tetragonal Rh4CaP3 in P4/mmm, Fe_Rh center, on 1 of 16 sublattice sites / TM (remark: doubtful: it includes the strain energy of another functional's geometry) / substitution energy 0.60 eV
Mn2Co3Ge in P-3m1, Al substituting for Ge, 1 in 6 / r2SCAN meta-GGA / substitution energy -0.41 eV
monoclinic Al3GaInN5 in Cm, Ge_Al center (site 2 of 3), on 1 of 9 sublattice sites / r2SCAN+rVV10 / substitution energy 4.22 eV
cubic inverse perovskite Ca3GeO, Te_Ge center, on 1 of 8 sublattice sites / HSE06 hybrid DFT (remark: doubtful: differences from other cells or methods may come from unequal k-meshes, smearings or other settings) / substitution energy 0.19 eV
monoclinic CuPd2Ca2 in C2/m, Ni_Pd center, on 1 of 12 sublattice sites / PET-OMat-S (machine-learned potential) / substitution energy 1.08 eV
Hf2Ge in I4/mcm, Al substituting for Ge, 1 in 8 / r2SCAN+SOC (remark: doubtful: it includes the strain energy of another functional's geometry) / substitution energy 0.98 eV
trigonal SnGe8Si3 in P3m1, As_Ge center (site 1 of 8), on 1 of 32 sublattice sites / MACE-MPA-0 (machine-learned potential) / substitution energy 0.02 eV
2H-WS2 in P63/mmc, Mn substituting for W, 1 in 8 / r2SCAN+D3(BJ) / substitution energy 1.99 eV
orthorhombic Ni2Pd4Ge2Si in Amm2, Au_Pd center (site 1 of 3), on 1 of 16 sublattice sites / PET-OMat-S (machine-learned potential) / substitution energy 1.00 eV
A15 Mo3Si, Rh_Mo center, on 1 of 24 sublattice sites / HSE06 hybrid DFT / substitution energy 0.68 eV
rhombohedral Al4C3, Cl_C center (6-fold site), on 1 of 21 sublattice sites / DFT (PBEsol) / substitution energy 2.84 eV
cubic Ag3Pt in Pm-3m, In_Ag center, on 1 of 24 sublattice sites / r2SCAN+SOC (remark: doubtful: it includes the strain energy of another functional's geometry) / substitution energy -1.19 eV
hexagonal IrRu3 in P6_3/mmc, Fe_Ru center, on 1 of 18 sublattice sites / DFT-LDA (remark: doubtful: it includes the strain energy of another functional's geometry) / substitution energy 0.20 eV
Ir in I4/mmm, Nb substituting for Ir, 1 in 36 / PET-OMat-S (machine-learned potential) / substitution energy -1.84 eV
tetragonal Sn2VTa5 in P-4m2, Sb_Sn center, on 1 of 8 sublattice sites / r2SCAN+SOC (remark: doubtful: it includes the strain energy of another functional's geometry) / substitution energy -0.41 eV
Bi2In2Sb2Te9, Cd substituting for Bi in a sheet, 1 in 4 / SevenNet-l3i5 (machine-learned potential) / substitution energy 0.05 eV
monoclinic SnZrS2Se2 in C2/m, Pt_Sn center, on 1 of 6 sublattice sites / r2SCAN+D3(BJ) / substitution energy 0.22 eV
monoclinic Ta4Zr3C7 in C2/m, Sc_Zr center (site 1 of 2), on 1 of 9 sublattice sites / r2SCAN meta-GGA / substitution energy -0.08 eV
SrTiIr in P4/nmm, Mo substituting for Ti, 1 in 8 / HSE06 hybrid DFT (remark: doubtful: it includes the strain energy of another functional's geometry) / substitution energy 1.76 eV
monoclinic TaNO in C2/m, Na_Ta center (next to 4 N and 2 O), on 1 of 16 sublattice sites / r2SCAN meta-GGA / substitution energy 7.18 eV
trigonal ZnHg5S3Se3 in P3m1, Cl_S center (site 3 of 3), on 1 of 9 sublattice sites / HSE06 hybrid DFT (remark: doubtful) / substitution energy -0.06 eV
Sr2Zn4InAl3 in C222, Li substituting for Zn (site 2 of 3), 1 in 12 / r2SCAN meta-GGA (remark: doubtful) / substitution energy 0.45 eV
tetragonal CuRu2Ti3 in P4/mmm, Au_Cu center, on 1 of 4 sublattice sites / optPBE-vdW (remark: doubtful: it includes the strain energy of another functional's geometry) / substitution energy -0.46 eV
trigonal Nb5TaC6 in P-3m1, P_C center (site 3 of 3), on 1 of 24 sublattice sites / r2SCAN+SOC (remark: doubtful: it includes the strain energy of another functional's geometry) / substitution energy 1.33 eV
Hg2ZnTe3 in P3m1, Sb substituting for Hg (site 1 of 2), 1 in 8 / WC (remark: doubtful: it includes the strain energy of another functional's geometry) / substitution energy 1.51 eV
orthorhombic Ag2GeS3 in Cmc2_1, Bi_Ge center, on 1 of 6 sublattice sites / SG4 (remark: doubtful: it includes the strain energy of another functional's geometry) / substitution energy 1.07 eV
orthorhombic Ga5In3P7As in Pmm2, Zn_Ga center (site 4 of 5), on 1 of 10 sublattice sites / DFT (PBEsol) / substitution energy 0.71 eV
Y8GaP3Se4 in R-3m, Te substituting for Se (site 2 of 2), 1 in 8 / DFT-LDA (remark: doubtful: it includes the strain energy of another functional's geometry) / substitution energy 1.14 eV
rhombohedral Ir3Hf2Sc2 in R-3m, Pd_Ir center (11-fold site), on 1 of 21 sublattice sites / r2SCAN meta-GGA / substitution energy 0.94 eV
MnFePt2Ni4 in C2/m, Al substituting for Fe, 1 in 4 / SevenNet-l3i5 (machine-learned potential) / substitution energy -1.19 eV
MoP2 in Cmc21, F substituting for P (5-fold site), 1 in 24 / HSE06 hybrid DFT (remark: doubtful: it includes the strain energy of another functional's geometry) / substitution energy 1.67 eV
orthorhombic In8N3As5 in Pmm2, P_As center (site 1 of 3), on 1 of 10 sublattice sites / HSE06 hybrid DFT (remark: doubtful: it includes the strain energy of another functional's geometry) / substitution energy 0.08 eV